[r2SCAN+rVV10] bare Ru(10-10), reaction [C5H14NSi]* + HfCl4 → Cl* + [C5H14NSi]HfCl3* at a full inhibitor layer of (dimethylamino)trimethylsilane (bound by SiMe3(NMe2) → SiC5H14N* + ½ H2; 2.2 per nm²), 0.92 nm² cell (remark: not checked against measurements; a product has no bond to the surface, and might desorb; its electronic state is in doubt; r2SCAN+rVV10's magnetism here may be an artefact): reaction energy from the separated reactants to the adsorbed products = -0.47 eV
[r2SCAN+rVV10] bare Co(0001), reaction CoCp(CO)2 → Co(C5H5)(CO)* + CO* (CoCp(CO)2 = dicarbonyl(cyclopentadienyl)cobalt) at a full inhibitor layer of aniline (bound by aniline → C6H6N* + ½ H2; 2.0 per nm²), less one molecule per cell,, 1.47 nm² cell (remark: not checked against measurements): reaction energy from the separated reactants to the adsorbed products = -3.32 eV
[rev-vdW-DF2//r2SCAN+rVV10] NH2/OH/NH-terminated amorphous Si2N2O (1.7, 3.4 and 3.4 groups/nm², respectively), reaction Ru(dmbd)(CO)3 → Ru(dmbd)(CO)2* + CO (Ru(dmbd)(CO)3 = tricarbonyl(2,3-dimethylbutadiene)ruthenium), 1.18 nm² periodic slab model (remark: not checked against measurements; its edge-sharing tetrahedra may be unusually reactive; one patch of a glass that a learned potential made; the slab has a lower form): reaction energy from the separated reactants to the adsorbed products = 0.78 eV, E(separated products) − E(separated reactants) = 0.97 eV, desorption energy of the gaseous by-product = 0.19 eV
[ωB97M-V//r2SCAN+rVV10] amorphous Si3N4 with 4.3 NH2 and 4.3 NH per nm², carrying the product of N-H* + Ru(dmpd)2 → N-Ru(dmpd)* + Hdmpd, reaction Ru(dmpd)* + H2 → RuH* + Hdmpd, 1.16 nm² periodic slab model (remark: not checked against measurements; its edge-sharing tetrahedra may be unusually reactive; one patch of a glass that a learned potential made; the precursor's own reaction is doubtful; the slab has a lower form): reaction energy from the separated reactants to the adsorbed products = 0.42 eV, E(separated products) − E(separated reactants) = 2.35 eV, desorption energy of the gaseous by-product = 1.93 eV
[optB88-vdW//r2SCAN+rVV10] amorphous MoO3 with 4.1 OH per nm² (a model of molybdenum's native oxide), reaction O-H* + MoCl5 → O-MoCl4* + HCl at a full inhibitor layer of (dimethylamino)trimethylsilane (bound by SiMe3(NMe2) + H* → SiC3H9* + C2H7N; 2.7 per nm²), less one molecule per cell,, 1.46 nm² cell (remark: not checked against measurements; one patch of a glass that a learned potential made): E(separated products) − E(separated reactants) = -0.18 eV
[optB88-vdW//r2SCAN+rVV10] hydroxylated rutile SnO2(110) surface, terminal OH density 4.7 nm⁻² and bridging OH density 4.7 nm⁻², reaction O-H* + MoOCl4 → O-MoOCl3* + HCl, 1.29 nm² periodic slab model (remark: not checked against measurements; other bonds change too; sensitive to the slab's thickness): reaction energy from the separated reactants to the adsorbed products = -0.74 eV, E(separated products) − E(separated reactants) = -0.23 eV, desorption energy of the gaseous by-product = 0.51 eV
[optB88-vdW//r2SCAN+rVV10] pristine W(110), reaction MoCl5 → MoCl4* + Cl* at a full inhibitor layer of benzoic acid (bound by PhCOOH → C7H5O2* + ½ H2; 2.0 per nm²), less one molecule per cell,, 1.48 nm² periodic slab model (remark: not checked against measurements): reaction energy from the separated reactants to the adsorbed products = -6.34 eV
[rev-vdW-DF2//r2SCAN+rVV10] a-HfO2 (OH coverage 6.7 nm⁻²) after O-H(surf) + Ru(PhEt)(Et-chd)(g) → O-Ru(PhEt)(Et-chd·H)(surf), reaction Ru(PhEt)(Et-chd·H)* + H2 → Ru(Et-chd·H)(H2)* + PhEt (with further changes of bonds), 1.19 nm² periodic slab model (remark: not checked against measurements; one patch of a glass that a learned potential made; other bonds change too; the precursor's own reaction is doubtful): reaction energy from the separated reactants to the adsorbed products = -0.02 eV, E(separated products) − E(separated reactants) = 0.01 eV, desorption energy of the gaseous by-product = 0.03 eV
[optB88-vdW//r2SCAN+rVV10] pristine Cu(111), reaction Ru(EtCp)2 → Ru(EtCp)* + EtCp* (Ru(EtCp)2 = bis(ethylcyclopentadienyl)ruthenium) at a full inhibitor layer of 1-hexene (bound by BuCHCH2 → C6H11* + ½ H2; 2.7 per nm²), less one molecule per cell,, 1.48 nm² periodic slab model (remark: not checked against measurements; the inhibitors move aside, over an unknown barrier): reaction energy from the separated reactants to the adsorbed products = 0.63 eV
[ωB97M-V//r2SCAN+rVV10] fluorine-functionalized amorphous Al2O3 at a coverage of 7.2 F/nm², reaction F* + HfCl4 → Cl* + HfFCl3 at a full inhibitor layer of (dimethylamino)trimethylsilane (bound by SiMe3(NMe2) → SiMe3(NMe2)*; 0.9 per nm²), 1.11 nm² periodic slab model (remark: not checked against measurements; one patch of a glass that a learned potential made; the slab has a lower form): reaction energy from the separated reactants to the adsorbed products = -1.55 eV, E(separated products) − E(separated reactants) = -0.04 eV
[RPBE//r2SCAN+rVV10] bare TiC(100), reaction Ru(dmbd)(CO)3 → Ru(dmbd)(CO)2* + CO* (Ru(dmbd)(CO)3 = tricarbonyl(2,3-dimethylbutadiene)ruthenium), 1.21 nm² cell (remark: not checked against measurements): reaction energy from the separated reactants to the adsorbed products = 0.26 eV
[r2SCAN+rVV10] clean (110) surface of NiAl, reaction [C4H9S]* + MoCl5 → Cl* + [C4H9S]MoCl4 at a full inhibitor layer of butanethiol (bound by BuSH → C4H9S* + ½ H2; 6.5 per nm²), less one molecule per cell,, 0.92 nm² periodic slab model (remark: not checked against measurements; the reference layer relaxed to a lower form): E(separated products) − E(separated reactants) = -0.38 eV